{"compound": "YAlO3", "space_group": "R32, #155", "method": "PBE", "electron effective mass m* [m₀]": 0.51}
{"compound": "K4CuAgP2", "space_group": "C2/m, #12", "system": "+0.5% (100) biaxial strain", "method": "PBE", "electron effective mass m* [m₀]": 0.39}
{"compound": "Cs3LuI3Br3", "space_group": "R3m, #160", "system": "P = 1 GPa", "method": "PBE", "electron effective mass m* [m₀]": 0.54}
{"compound": "ordered Sn0.5Si0.5C", "space_group": "P6_3mc, #186", "method": "PBE", "electron effective mass m* [m₀]": 0.32}
{"compound": "ordered In0.25Ga0.75P", "space_group": "P3m1, #156", "method": "r²SCAN", "electron effective mass m* [m₀]": 0.18}
{"compound": "SnSiO4", "space_group": "I-4", "method": "PBE+D3(BJ)", "electron effective mass m* [m₀]": 0.61}
{"compound": "ordered Mg0.25Cd0.5Zn0.25S", "space_group": "P3m1, #156", "method": "PBE", "electron effective mass m* [m₀]": 0.16}
{"compound": "Na2SiO3", "space_group": "Cmc2_1, #36", "system": "+2% (010) biaxial strain", "method": "PBEsol", "electron effective mass m* [m₀]": 0.46}
{"compound": "KCrO2", "space_group": "C2/m, #12", "method": "PBEsol", "remark": "doubtful", "electron effective mass m* [m₀]": 2.18}
{"compound": "ScGeBi3Se7", "space_group": "P3m1, #156", "method": "r2SCAN+rVV10", "electron effective mass m* [m₀]": 0.20}
{"compound": "SrCaPt3O8", "space_group": "R3m, #160", "method": "PBEsol", "electron effective mass m* [m₀]": 1.61}
{"compound": "TlF", "space_group": "F-43m, #216", "method": "r²SCAN", "electron effective mass m* [m₀]": 0.53}
{"compound": "Al6P5As", "space_group": "P3m1, #156", "system": "P = 2 GPa", "method": "rSCAN", "electron effective mass m* [m₀]": 0.32}
{"compound": "Pb2TiSnO6", "space_group": "P4mm", "system": "+1.2% biaxial strain in the (110) plane", "method": "PBEsol", "remark": "doubtful", "electron effective mass m* [m₀]": 0.74}
{"compound": "ordered AlP0.25As0.75", "space_group": "P-4m2, #115", "method": "PBE+D3(BJ)", "electron effective mass m* [m₀]": 0.31}
{"compound": "layered perovskite Na2La2Ti3O10", "system": "P = 4 GPa", "method": "WC", "electron effective mass m* [m₀]": 0.56}
{"compound": "MgVAsO6", "space_group": "Cm, #8", "system": "+0.75% [001] uniaxial strain", "method": "PBEsol", "electron effective mass m* [m₀]": 2.86}
{"compound": "LuAlTa2Se8", "space_group": "Cm, #8", "method": "PBEsol", "electron effective mass m* [m₀]": 0.48}
{"compound": "ordered PbHf0.5Ti0.5O3", "space_group": "P4/mmm, #123", "method": "PBE", "remark": "doubtful: the differences between the cells may be largely numerical noise or rounding", "electron effective mass m* [m₀]": 0.78}
{"compound": "emplectite (CuBiS2)", "system": "(001) biaxial strain, ε∥ = +3.6%, ε⊥ = 0", "method": "PBE", "electron effective mass m* [m₀]": 0.38}
{"compound": "ordered AsOBr0.5I0.5", "space_group": "P4mm, #99", "method": "PBE+D3(BJ)", "electron effective mass m* [m₀]": 0.27}
{"compound": "Na3AgH4O4", "space_group": "Cm, #8", "system": "-1.5% [010] uniaxial strain", "method": "PBEsol", "electron effective mass m* [m₀]": 0.41}
{"compound": "Cs2PtC2", "space_group": "P-3m1, #164", "system": "-1.5% (10-10) biaxial strain", "method": "GLLB-SC", "electron effective mass m* [m₀]": 0.37}
{"compound": "ordered Ge0.3Si0.7", "space_group": "Cm, #8", "system": "+2% (100) biaxial strain", "method": "PBE", "electron effective mass m* [m₀]": 0.28}